First-principles data

formula  symmetry  case  method  remark  result  measured
K2SBr3I3  R3m  -  DFT (PBEsol)  -  lattice constant a 7.575 Å; lattice constant c 18.21 Å; density 4.022 g/cm³; mean distance to the nearest neighbour 2.824 Å; mean distance from K to its 12 nearest neighbours 3.766 Å  -
orthorhombic WMo₂ReS₈  Pmm2  point defect Bi_Mo (site 2 of 2), site fraction 1/4  DFT (PBE)  doubtful: it includes the strain energy of another functional's geometry  substitution energy 6.04 eV  -
cubic Ta₃Sn  Pm3̄n  -  DFT (PBEsol)  -  lattice constant a 5.263 Å  a = 5.276 Å (A15)
(112̄0) rhombohedral CSi₃ surface  R3m  d_slab = 10.2 Å  DFT (r2SCAN)  -  surface energy 0.93 J/m2  -
trigonal NiPd  P3̄m1  -  EAM (force field)  -  bulk modulus 157 GPa  -
(112̄0) rhombohedral Sn₂GeSi surface  R3m  4.2-Å-thick slab passivated with hydrogen  AM05  -  electron affinity 3.03 eV  -
HfSiC2  P63mc  (11-20) surface, 6.7 Å film  DFT (PBEsol)  -  electron affinity 2.85 eV  -
w-BN  -  point defect V_B⁰, +1.5% biaxial strain in the (0001) plane, 48-atom supercell  DFT-LDA  -  net spin moment of the cell 3 μB; largest spin moment on one atom 0.559 μB  -